Relaxed structures from a DFT study of Sn on Hf's site next to a vacancy of O in HfO2 (P21/c); on the O site with 3 Hf at 2.04 to 2.14 Å

They can include metastable forms, forms that only their symmetry keeps from distorting, and reference structures, such as a clean host or a free molecule. Many lattices were held, and may come from another functional. Learned potentials proposed many of the starting structures, and made any amorphous part.

A supercell with the defect (47 Hf, 95 O and 1 Sn atoms, charge -2), relaxed in r2SCAN:
143
Lattice="-4.2489 10.3633 -5.2169 4.2489 10.3633 5.2169 11.0918 -5.1816 -5.2374" pbc="T T T"
O 5.991 6.623 -7.8
O 6.5 3.696 -7.668
O 6.716 9.055 -7.739
O 8.473 0.854 -7.04
O 3.311 6.016 -7.011
O 8.492 11.26 -7.043
O 8.563 6.051 -6.95
Hf 5.111 4.977 -6.781
Hf 5.101 10.115 -6.773
Hf 7.287 2.353 -6.331
Hf 2.188 7.542 -6.307
Hf 7.29 7.513 -6.347
O 9.046 3.437 -6.09
O 8.982 -1.683 -6.032
O 3.895 3.471 -6.013
O 3.904 8.633 -6.029
O 9.023 8.645 -6.043
O -1.239 8.688 -5.965
O 10.736 -3.8 -5.52
O 10.846 1.26 -5.352
O 5.733 1.25 -5.347
O 0.615 6.439 -5.329
O 5.727 6.418 -5.28
O 10.881 6.446 -5.314
O 10.861 11.545 -5.346
O 0.629 11.627 -5.339
O 5.714 11.604 -5.348
O 6.237 3.92 -5.099
O 1.104 9.105 -5.1
O 6.223 9.092 -5.134
O 8.05 1.718 -4.413
O 2.926 6.908 -4.407
O 8.04 6.904 -4.415
O 2.924 12.085 -4.419
O 8.038 12.06 -4.44
O -2.126 12.215 -4.441
Hf 9.765 2.8 -4.153
Hf 9.743 13.187 -4.155
Hf 9.827 -2.46 -4.139
Hf 4.66 2.816 -4.15
Hf -0.461 8.013 -4.098
Hf 4.657 7.982 -4.145
Hf 9.758 7.981 -4.15
Hf -0.439 13.205 -4.148
Hf 4.647 13.164 -4.144
Hf 6.897 0.197 -3.703
Hf 11.988 0.214 -3.718
Hf 1.755 5.396 -3.697
Hf 6.864 5.397 -3.708
Hf 11.991 5.404 -3.693
Sn -2.828 10.314 -3.692
Hf 1.741 10.586 -3.698
Hf 6.865 10.569 -3.724
Hf 11.98 10.573 -3.722
Hf 6.863 15.761 -3.707
O 8.607 -0.897 -3.427
O 3.484 4.323 -3.428
O 8.59 4.313 -3.448
O 3.468 9.495 -3.428
O 8.574 9.474 -3.426
O 3.478 14.679 -3.43
O 8.544 14.67 -3.424
O 10.401 11.62 -2.765
O 5.314 1.328 -2.735
O 10.408 1.332 -2.749
O 0.189 6.516 -2.721
O 5.3 6.526 -2.712
O 10.391 6.507 -2.736
O 0.215 11.728 -2.7
O 5.303 11.689 -2.747
O 5.276 16.882 -2.733
O 5.793 -1.341 -2.496
O 0.677 3.847 -2.499
O 5.792 3.845 -2.506
O 10.879 3.844 -2.521
O 0.671 9.013 -2.488
O 5.79 9.025 -2.521
O 10.9 9.01 -2.519
O 0.7 14.235 -2.486
O 5.776 14.198 -2.507
O 2.516 0.875 -1.816
O 7.623 0.852 -1.809
O 7.607 6.041 -1.802
O 2.511 6.061 -1.812
O 12.706 6.068 -1.838
O 2.505 11.227 -1.806
O 7.616 11.231 -1.827
O 2.51 16.407 -1.788
Hf 4.22 -0.212 -1.522
Hf -0.902 4.948 -1.511
Hf 4.234 4.973 -1.53
Hf 9.332 4.966 -1.539
Hf 4.225 10.15 -1.543
Hf 9.34 10.146 -1.548
Hf -0.898 15.318 -1.518
Hf 4.227 15.331 -1.528
Hf -0.83 10.153 -1.448
Hf 1.32 2.364 -1.071
Hf 6.442 2.367 -1.109
Hf 11.533 2.376 -1.104
Hf 1.33 7.543 -1.083
Hf 6.437 7.558 -1.097
Hf 11.557 7.56 -1.093
Hf 1.335 12.749 -1.081
Hf 6.456 12.742 -1.101
Hf 1.289 17.934 -1.097
O 8.156 3.445 -0.835
O 3.07 3.496 -0.836
O 13.108 3.564 -0.792
O 8.152 8.643 -0.817
O 3.046 8.65 -0.814
O 3.062 13.815 -0.819
O 4.869 6.447 -0.11
O 9.969 6.439 -0.127
O 4.884 11.623 -0.145
O 0.068 19.275 -0.108
O 0.253 3.948 0.108
O 5.396 3.945 0.097
O 10.431 3.926 0.105
O 0.271 9.092 0.137
O 5.366 9.112 0.075
O 10.462 9.109 0.102
O 0.26 14.254 0.121
O 5.367 14.289 0.109
O 2.078 6.908 0.798
O 7.179 6.911 0.802
O 12.283 6.901 0.795
O 2.099 12.069 0.802
O 7.2 12.076 0.789
O 2.036 17.348 0.865
Hf 3.798 7.999 1.078
Hf 8.906 7.989 1.076
Hf 3.808 13.164 1.084
Hf 6.008 5.406 1.529
Hf 6.012 10.577 1.501
O 2.652 4.367 1.785
O 2.605 9.478 1.815
O 7.731 9.48 1.812
O 2.625 14.678 1.787
O 4.466 11.682 2.436
O 4.44 6.536 2.497
O 4.965 9.042 2.656
Hf 3.357 10.151 3.705
